DFT results

[Boltzmann equation in PET-MAD, on a structure that the potential relaxed and DFT didn't] AcAlO3 (Pm-3m), temperature: 300: wave-like tunneling fraction of κ_L at 300 K from the Boltzmann transport equation with a machine learning potential = 2.23 %, relative contribution of four-phonon processes to the scattering of heat-carrying modes at 300 K, from the Boltzmann transport equation with a machine-learned potential = 5.2 %, phonon mean free path at 50% cumulative lattice thermal conductivity at 300 K (BTE, machine-learning potential) = 47.1 nm, aa component of the lattice thermal conductivity tensor at 300 K (phonon Boltzmann equation, ML interatomic potential) = 16.53 W/mK, phononic thermal conductivity κ_ph parallel to the crystallographic b axis at 300 K from the BTE with a machine learning potential (MLP) = 16.53 W/mK, κ_L along c at 300 K (MLIP-BTE) = 16.53 W/mK